Calculated properties

[DFT-LDA] ordered CoIn0.2Al0.8(110) surface [P4/mmm, no. 123], 8.0 Å film: DOS within ~0.2 eV of EF = 0.893 states/eV per atom
[HSE] Pd5S2(001) surface [C2/c, no. 15], 13.4 Å film: DOS within ~0.2 eV of EF = 0.302 states/eV per atom